Calculated properties

| formula | symmetry | measured | method | bulk modulus [GPa] |
|---|---|---|---|---|
| WMoO4 | Cmmm, #65 | - | r2SCAN+U | 233 |
| V3Os5CuGe | R3m | - | r²SCAN | 300 |
| nevskite (BiSe) | - | - | r2SCAN+rVV10 | 36 |
| Ba2IrO3 | Immm, #71 | - | r²SCAN | 109 |
| TeO2 | P3_221, #154 | TeO2 (tetragonal, P41212): bulk modulus = 47.35 GPa (298 K, adiabatic, Hill average from single-crystal constants, ultrasonic pulse) | r²SCAN | 38 |
| Ag2Ti2VO6(PO4) | Pna2_1, #33 | - | r2SCAN+rVV10 | 64 |
| Li3ScTi4Co2Ni3Ge5 | C2, #5 | - | r2SCAN+rVV10 | 146 |
| AgAuGa2Te4 | Pc, #7 | - | r2SCAN+rVV10 | 52 |